Computed values

nitrogen substituting for oxygen in amorphous InGaZnO₄ with a low density of 5.24 g/cm³, at an O site originally bonded to Ga at 1.83 Å, Zn at 1.98 Å, In at 2.05 Å
functional: HSE06 hybrid DFT
remark: a learned potential made the glass; not checked against measurements, and a related check on crystals missed; one site in one model
(1+/1-) level relative to the valence band maximum: 1.05 eV

gas-phase dissociative electron attachment e⁻ + In(iPr)2 → In(iPr) + iPr⁻
functional: ωB97M-V//ωB97X-D3(BJ)
remark: not checked against measurements
thermochemical threshold at 0 K: 1.06 eV

single substitutional Ru impurity in the surface plane of W(110)
functional: rev-vdW-DF2
remark: this method missed its lab check on pure metals
energy to replace one tungsten atom with ruthenium using the elemental solids as reservoirs: -0.12 eV
E_segr from a like site at 4.4 Å depth to this site (negative if exothermic): -0.90 eV

amorphous HfO2 with 6.7 OH per nm², reaction O-H* + HfCp2Cl2 → O-Hf(C5H5)Cl2* + CpH (HfCp2Cl2 = dichlorobis(cyclopentadienyl)hafnium) at a full inhibitor layer of acetylacetone (enol) (bound by Hacac + OH* → C5H7O2* + H2O; 3.3 per nm²), less one molecule per cell,, 1.19 nm² cell, gas at 10 Pa
functional: transition-state theory on rev-vdW-DF2//r²SCAN+rVV10
remark: not checked against measurements; from a constrained structure, not a true saddle; one patch of a glass that a learned potential made; with estimated vibrations
base-10 logarithm of the per-site net rate in s⁻¹ at 150 °C, assuming no competing reactions: -27.1
base-10 logarithm of the per-site net rate in s⁻¹ at 250 °C, assuming no competing reactions: -22.3
base-10 logarithm of the per-site net rate in s⁻¹ at 350 °C, assuming no competing reactions: -19.1